Computed values

Crystal  Space group  Method  Heat of formation [eV per atom]
W₂ReS₆  Cm  rev-vdW-DF2  -0.85
Ga4Al2SbAs5  Cm  PBEsol  -0.29